First-principles data

Compound  Symmetry  System  Theory  Remark  Result
layered hexagonal AlN co-doped with 4.17 cat% Mg and 2.08 cat% V, held flat  -  0 GPa, Al$_{45}$Mg$_2$VN$_{48}$ quasirandom supercell, single configuration  HSE06 on r2SCAN+rVV10 geometries  not checked against measurements  ΔE$_v$ relative to wurtzite (anion alignment) 1.01 eV; CBO with respect to the wurtzite phase (anion-aligned, positive if higher than in wurtzite) -0.17 eV
aqueous F⁻ etch step on SiN_x (cage cluster Si$_4$(NH)$_6$, Si-N bond broken at corner SiH-NH, other corners H-passivated)  -  associative attack at 1 molar etchant, with 3 more water molecules included explicitly  LC-ωPBE-D3(BJ)/SMD//B3LYP-D4  this method missed its lab check; the change with temperature is unreliable; ωB97M-V's Si-N barriers are far below those from measured etch rates  log₁₀(k$_{TST}$/s⁻¹) per bond (80 °C, [etchant] = 1 M) 3.1
CuAl$_2$ (copper dialuminide)  I4/mcm  randomly distributed Al_Cu substitutional defects, Cu-site fraction 36%, overall site fraction 11.9/100  r2SCAN on PBEsol geometries  -  DOS at E$_F$ 0.26 states/(eV atom)
(benzene)(1,3-cyclohexadiene)ruthenium adsorbed on α-cristobalite SiO2(101) with 4.9 single silanols per nm²  -  not dissociated, surface concentration 0.61E14 cm-2  r2SCAN+rVV10  -  net QTAIM charge of the adsorbate 0.07 e; change in vacuum level on adsorption -0.48 eV
a 4-atom Sn cluster on bare β-Mo2N(001)  -  lowest flat-lying form  DFT (PBEsol)  -  minimum intra-cluster Sn-Sn bond length 3.05 Å; d$_{min}$(N_surf) 2.55 Å; sum of the Bader charges of the cluster atoms -0.10 e; net Hirshfeld spin moment of the cluster 0.0 μB; cluster–support adhesion energy, E$_{adh}$ (gas-phase cluster fixed in the adsorbed geometry as reference, positive for binding) 10.76 eV
clean molybdenum (110) surface  -  reaction GaMe3 → GaMe2* + Me* (dissociative adsorption), cell cross-section 1.12 nm² parallel to the surface  transition-state theory on r2SCAN+rVV10  this method missed its lab check on barriers  log10 k$_{ads}$→TS (k in s⁻¹) at 100 °C 11.6; log10 k$_{ads}$→TS (k in s⁻¹) at 200 °C 11.9; log10 k$_{ads}$→TS (k in s⁻¹) at 300 °C 12.2
wurtzite aluminum nitride  P6$_3$mc  $\mathrm{N_{i}}$ defect, charge -2, spin 1/2, about Cs symmetry, nucleus: Al with 5 N at 1.92 to 2.06 Å, 1.97 Å from the atom with the most spin  r2SCAN on HSE06 geometries  this charge is never the stable one; the sign means little, as η is near 1  e²qQ/h of ²⁷Al 0.79 MHz
the gas-phase dissociative electron attachment e⁻ + SCl → S + Cl⁻  -  -  ωB97M-V//ωB97X-D3(BJ)  not checked against measurements  0 K thermochemical threshold energy -0.57 eV
H$_2$ on hydroxyl-covered wurtzite ZnO(0001), bridging OH density 5.6 nm⁻²  -  not dissociated, surface concentration 0.92E14 cm-2  RPBE-D3//r2SCAN+rVV10  not checked against measurements; the slab has an unscreened polarization field  binding energy to the surface (negative if bound) -0.14 eV
bare Cu(111) versus amorphous SiO2 with 4.1 OH per nm²  -  initial uptake of MoCl5 after the inhibitor trimethoxy(propyl)silane (100 Pa; a full layer wherever it stays), precursor at 10 Pa  transition-state theory on rev-vdW-DF2//r2SCAN+rVV10 (no better than guessing on published processes)  this method missed its lab check on sticking probabilities; first steps on ideal surfaces, not a film's selectivity; one patch of a glass that a learned potential made; the slab has a lower form; this approach missed its lab check on selectivity; uptake on Cu(111) may be too high; uptake on SiO2 may be too low  base-10 logarithm of the uptake rate on Cu(111) relative to SiO$_2$ at 250 °C 2.0; base-10 logarithm of the uptake rate on Cu(111) relative to SiO$_2$ at 400 °C 2.5; base-10 logarithm of the uptake rate on Cu(111) relative to SiO$_2$ at 550 °C 1.9
amorphous mixed oxide of indium, gallium and zinc in the atomic proportions 1:2:1  -  O atom (neighbours Ga at 1.86 Å (which has 4 O), Zn at 1.97 Å (4 O), Ga at 2.14 Å (5 O), In at 2.37 Å (6 O)), quenched, defect-free, sample ID 3, 1 eV broadening applied, energy calibrant: measured ZnO peak  r2SCAN with a full core hole  such values missed their lab check; a learned potential made the glass  O K-edge XANES onset energy at σ = 0.25 Mb 532.03 eV; normalized first moment of the O K-edge XAS spectrum over 528–548 eV 538.58 eV; 1st peak energy in O K-XANES (of 4 peaks) 533.6 eV; O K-edge photoabsorption peak location (no. 2 of 4) 535.9 eV; photon energy at the 3rd of 4 O K-edge absorption maxima 540.1 eV; X-ray absorption peak energy E$_p$ (O K edge, 4th of 4 peaks) 545.7 eV
the aqueous cleavage of the Si-H bond of Si(OSiH3)3-H (a cluster model of silicon's native oxide) by HF with H3O⁺  -  3 further explicit waters, etchant at 1 mol/L, its parts already together, associative path  ωB97M-V/SMD//B3LYP-D4  this method missed its lab check; the change with temperature is unreliable  largest free energy barrier at 80 °C measured from the reactants or any preceding minimum 108.6 kJ mol⁻¹; log10 of the Eyring rate constant per bond (s⁻¹) at 80 °C and 1 M preassociated etchant -3.2
amorphous form of In$_2$O$_3$  -  O atom (bonded to 3 In; 2.99 Å from the defect) at interstitial H (charge -1; as a hydroxyl; nearest metals In at 2.6 Å, In at 2.7 Å, In at 2.7 Å, In at 3.2 Å and In at 3.2 Å)  LAK on r2SCAN geometries  such values missed their lab check; a learned potential made the glass; it may ionize in a larger cell; metals trap two of the electrons, and in HSE06 such forms are almost never as stable as charge +1; includes a lasting rearrangement of the glass  ¹⁷O NMR quadrupolar coupling parameter C_Q 3.19 MHz
aqueous Si–Si hydrolysis of the silicon model cluster Si(SiH$_3$)$_2$F–SiH$_3$  -  associative pathway in pure water, 3 extra explicit H2O  r2SCAN-D4/SMD//B3LYP-D4  this method missed its lab check  Gibbs free energy of the reactant complex relative to the separated reactants at 25 °C 17.7 kJ mol⁻¹; Gibbs free energy change for forming the intermediate adduct from the separated reactants at 25 °C 65.5 kJ mol⁻¹; ΔG‡ of TS2 for Si–Si scission with 2 H transfers at 25 °C, measured from the separated reactants 97.1 kJ mol⁻¹; ΔG of the product complex vs. separated reactants (25 °C) -67.0 kJ mol⁻¹
Si in place of one Sc atom 0.2 Å below the Al/Sc-terminated Al3Sc(111) surface  -  -  RPBE on rescaled rev-vdW-DF2 geometries  the same calculation in rev-vdW-DF2 missed its lab check on pure metals  substitution energy of Si for Sc relative to bulk Si and bulk Sc 2.24 eV; E$_{segr}$ from a like site at 4.9 Å depth to this site (negative if exothermic) -0.71 eV
one W atom on free-standing pristine monolayer 1H-WSe2, at 4% biaxial tension  -  -  HSE06+rVV10 on r2SCAN+rVV10 geometries  not checked against measurements; the top is a crossing of two electronic states; a trap on the path costs more to leave; assumes that the spin changes freely  energy barrier for passing through the monolayer from the landing site 0.04 eV
Rh(cyclo[CCHCHCHCH])(CO)2 adsorbed on Si-terminated MnP-type RhSi(011) (axes b < a < c)  -  -  rev-vdW-DF2  this method missed its lab check  ΔE$_{form}$ (ref. Rh(s), CH$_4$(g), H$_2$O(g), H$_2$(g)) 8.07 eV
intermediate in the gas-phase ligand-exchange reaction WO2Cl2 + AlH3 → WH(O)2Cl + AlH2Cl  -  S = 0, new bonds formed and old bonds not yet broken  r2SCAN-D4//ωB97X-D3(BJ)  not checked against measurements  enthalpy minus the summed enthalpies of the isolated reactants, all at 298 K -96.1 kJ mol⁻¹
the reaction Ru(CH3C(O)CHC(CH2)O)(acac)(CO)2* → Ru(acac)(CO)2* + CH3C(O)CHC(CH2)O* on Ru(0001) precovered with 15.7 Si per nm²  -  1.59 nm² cell, acac: acetylacetonate  optB88-vdW//rev-vdW-DF2  the same calculation in rev-vdW-DF2 missed its lab check on clean surfaces' barriers; the search may have missed a lower arrangement of the layer; the barrier may be far too high, as the top wasn't joined to the reactant; no saddle, as the path falls straight to the products; further bonds break past the saddle  energy at the proposed path's maximum minus that of the non-interacting adsorbed products 2.43 eV
diamond-cubic germanium  -  $\mathrm{As_{Ge}}$–$\mathrm{C_{Ge}}$ pair, at the measured lattice, charge -1, atom: C with 3 Ge at 1.95 to 1.96 Å, part of the defect  DFT (r2SCAN)  -  C Bader charge q (ground state) -1.23 e
tetragonal (P42/nmc) Hf0.5Zr0.5O2 with Y on 6.25% of the cation sites and compensating vacancies on 1.56% of the O sites  -  clamped to the polar phase's (111) plane at 0% biaxial strain, in its own lowest orientation, one quasi-random Hf15Zr15Y2O63 cell  r2SCAN+rVV10  -  V/N$_{cation}$ 33.47 Å³; σ$_∥$ (mean in-plane stress, tensile positive) 0.2 GPa
surface decomposition of SiClF$_3$* to SiF$_3$* + Cl* on the Si termination of TaSi$_2$(10-12)  -  -  optB88-vdW//rev-vdW-DF2  not checked against measurements  energy of reaction with all species adsorbed separately -0.80 eV
α-PbO$_2$-type TiO$_2$ supercell (16 formula units) containing 1 Al_Ti and 1 F_O substitutional defects  -  minimum-energy configuration among those examined, symmetry P1, at zero applied stress  HSE06 on r2SCAN+rVV10 geometries  not checked against measurements; the α-PbO2-type cell's phonons weren't tested  calculated energy band gap 4.2 eV
pseudomorphic Pt on Mg(0001)  -  -  r2SCAN+rVV10  -  epitaxial strain vs. relaxed fcc (111) of the film material (tension > 0) 14.4 %
InGaZnO$_4$ (IGZO)  P2/m  $\mathrm{Li_{Zn}}$ defect, ordered cations, spin moment of 1 μB in the 0 charge state and 0 μB in the -1 charge state  DFT (r2SCAN)  depends on the cell's size; this method missed its lab check  (0/−) defect level above the top of the valence band 0.09 eV; (0/−) defect level below the bottom of the conduction band 1.70 eV
tetragonal P42/nmc HfO$_2$ with Nd substituting 18.8% of the cation sites and charge-compensating vacancies on 4.69% of the O sites  -  0 GPa, Hf$_{26}$Nd$_6$O$_{61}$ quasirandom supercell, single configuration  HSE06 on r2SCAN+rVV10 geometries  not checked against measurements; the polar phase is strongly distorted; the tetragonal cell is distorted, and is tetragonal only on average; nearer to cubic than to tetragonal; 4f levels left out  E$_{HOMO}$ − E$_{HOMO}$(polar Pca2_1 phase), anion-aligned 0.14 eV; E$_{CBM}$ − E$_{CBM}$(polar Pca21 phase), aligned at the anions 0.57 eV
diamond-cubic Ge (Fd-3m) with 3.12% of its atoms replaced by Sb (1.4×10²¹ cm⁻³)  -  regularly spaced neutral dopants, constrained to the pristine r2SCAN cell, no SO coupling, CBM assigned to the L point  TASK on r2SCAN geometries  the same calculation in HSE06 missed its lab check; the band edge that is followed isn't the host's outermost in this method  calculated electron-induced band gap change in the pristine host (jellium model, equal carrier density) -0.023 eV
wurtzite GaN with Y on 16.7% of the cation sites  -  (0001) film at -2% biaxial strain, one quasi-random Ga40Y8N48 cell, uniform polarization reversal through the layered hexagonal structure  DFT (r2SCAN)  the same calculation in r2SCAN+rVV10 missed its lab check; real films switch at far lower fields  homogeneous-switching coercive field from the path's steepest slope, forward 46.1 MV/cm; intrinsic E$_c$ from the steepest slope of the path (backward) 44.6 MV/cm
unsupported 6-cation-layer (010) slab cleaved from ferroelectric o-ZrO$_2$ (Pca21)  -  c as the polar axis, uptake of 4 H$_2$O per surface in a 27 Å² cell  r2SCAN+rVV10  the same calculation in HSE06 missed its lab check; some molecules are loosely bound and turn easily; sensitive to the arrangement of H; the k-mesh can miss a band edge  bulk-referenced IP of the surface with the higher vacuum energy 7.74 eV; IE from the bulk valence band edge (lower-E$_{vac}$ face) 6.28 eV
wurtzite ZnO with Sc on 4.17% of the cation sites and compensating vacancies on 2.08% of the cation sites  -  stress-free, one quasi-random Zn45Sc2O48 cell  DFT (PBEsol)  not checked against measurements; functionals disagree widely  thickness-extensional coupling factor squared, k_t² 16.3 %
EtSH adsorbed on bare TiN(100)  -  coverage 0.86 per nm², intact  r2SCAN+rVV10  -  minimum S-Ti distance between adsorbate S and surface Ti 2.68 Å
heavily antimony-doped SiGe (F-43m, 1.5×10²¹ dopant atoms/cm³ on 6.25% of the silicon sites)  -  ordered alloy, periodic dopants in charge state q = 0, undoped lattice parameters from r2SCAN, w/o SOC  HSE06 on r2SCAN geometries  not checked against measurements  number of conduction-band electrons per donor 1; calculated undoped host band gap 1.091 eV